Simulation summary

r2SCAN meta-GGA predicts that the C40 NbSi₂ (0001) surface (space group P6₂22, no. 180) (6.6-Å-thick slab) has a specific surface energy of 2.39 J m⁻². GGA-PBEsol predicts that a neutral tin vacancy (VSn) in rutile SnO₂ (supercell size: 24 atoms, chemical potential limit: Sn-rich) (remark: doubtful: the run may have ended in a false, metastable or unconverged electronic or spin state) has a ΔE_f of 12.74 eV. DFT-LDA predicts that ordered Si₂.₅Ge₀.₅N₄ (space group I-4, no. 82) (remark: doubtful) has a harmonic average of the effective mass of holes over crystal directions of 1.377 m_e. HSEsol predicts that a slab model of the (11-20) surface of ordered Sc₀.₅In₀.₅N (around 7 angstroms thick, outermost scandium swapped out for yttrium) has a computed minimum direct energy gap of 2.110 eV. GGA-PBEsol gives a neutral Si vacancy (site 5 of 7) in Si7Ge (space group Cm) (32-atom cell, Ge-rich) (remark: doubtful: the cell, or its vacuum, may be too small for this result) a ΔE_f of 2.86 eV. HSE06@PBE predicts that B₂TaNbO₈ (space group I-4m2, no. 119) has a computed widest band gap in the vicinity of the Fermi level of 4.984 eV and a computed energy gap between occupied and unoccupied states of 4.984 eV. MACE-MPA-0 (machine-learned potential) gives the NbW₄ (0001) surface (space group R-3m, no. 166) (4.6-Å-thick slab) a specific surface energy of 3.72 J m⁻². DFT-LDA predicts that the (110) surface of zinc-blende GaN (space group F-43m) (6.3 Å film) has an average nearest-neighbour interatomic distance of 1.868 Å, a slab thickness between the outermost nuclei of 4.773 Å and a minimum interatomic distance of 1.828 Å. PBE+D3(BJ) gives a neutral tungsten vacancy (VW) (next to 3 S and 3 Se) in ordered WS₀.₅Se₁.₅ (space group P3m1, no. 156) (supercell of 24 atoms) an average outward relaxation of the first-neighbor shell around the defect of -0.016 Å and a maximum host-atom displacement Δr_max of 0.119 Å. GGA-PBEsol predicts that Cr substituting for Fe in FeB (space group Cmcm) (8.33% Cr) has a DOS within ~0.4 eV of E_F of 0.739 states/eV per atom, a spin polarisation near the Fermi level of -38.16 %, a total spin magnetic moment of the cell of 15.04 μ_B and a largest on-site spin moment of 1.403 μ_B. HSE06@PBE gives a neutral sulfur-on-tin antisite (SSn) (next to 6 Se) in ordered SnS₀.₅Se₁.₅ (space group P3m1, no. 156) (supercell of 24 atoms) a computed widest band gap in the vicinity of the Fermi level of 1.163 eV and a computed energy gap between occupied and unoccupied states of 1.163 eV. GGA-PBEsol gives tantalum replacing niobium (TaNb) (6-fold site) in Nb₃B₂ (space group P4/mbm, no. 127) (1 out of 18) a substitutional energy of -0.01 eV. HSE06 hybrid DFT predicts that germanium replacing aluminum (GeAl) (site 1 of 3) in akdalaite (HAl₅O₈) (1 out of 10) has a computed widest band gap in the vicinity of the Fermi level of 3.441 eV and a computed energy gap between occupied and unoccupied states of 0.000 eV. PET-OMAD-S+D3(BJ) (machine-learned potential) predicts that a neutral gallium vacancy (VGa) (site 1 of 2) in Ga₂AlAs₃ (space group P2₁, no. 4) (supercell size: 24 atoms, reference: pure elements) has a ΔE_f of 3.32 eV. GGA-PBEsol predicts that a neutral Au interstitial in SrAu2O4 (space group I41/a) (28-atom cell) (remark: doubtful: the moment doesn't fit the electron count, so bands are partly filled on this k-mesh) has a total spin magnetic moment of the cell of 0.786 μ_B and a largest on-site spin moment of 0.109 μ_B. MACE-MPA-0 (machine-learned potential) predicts that the Cd₂ZnTe₃ (11-20) surface (space group P3m1, no. 156) (9.0-Å-thick slab) has a specific surface energy of 0.15 J m⁻².